Computed values

PtIn [C2/m], r2SCAN structure, axes b < c < a / r2SCAN + SOC + Boltzmann transport with a constant mean free path (remark: the same calculation in r2SCAN missed its lab check; so anisotropic that a polycrystal's value can lie far from the mean) / ordinary weak-field Hall coefficient at 295 K (negative if electron-like) (averaged over directions) 0.258 ×10⁻¹⁰ m³/C
L21 ScCu2Ga, r2SCAN structure / r2SCAN + Boltzmann transport with a constant relaxation time (remark: this method missed its lab check on Hall coefficients for a constant mean free path) / ordinary weak-field Hall coefficient at 295 K (negative if electron-like) 0.109 ×10⁻¹⁰ m³/C